Computed values

Within r²SCAN, a (01-12) slab of NASICON-type AgSn2(PO4)3 (outermost layer a half-occupied layer of AgO2, subsurface PO2) is found to have a surface energy of 0.84 J/m².

Within r²SCAN, the (100) surface of Heusler Ni2MnSb (space group Fm-3m) (ending in half a plane of MnSb over 2 Ni) is found to have a surface energy of 1.42 J/m².